DFT results

Q: What does r²SCAN give for Ga on Si's site next to interstitial H in alpha-quartz SiO2 (space group P3221) (charge 0, C1 symmetry, local vibrational mode: the only one, mainly a stretch of O-H)?
A: The wave number within the harmonic approximation is 3524 cm⁻¹, the harmonic vibrational frequency of the deuterated defect (H → D) is 2566 cm⁻¹ and the harmonic vibrational frequency with ¹⁸O substituted for ¹⁶O at an O site 0.98 Å from the defect H atom is 3513 cm⁻¹.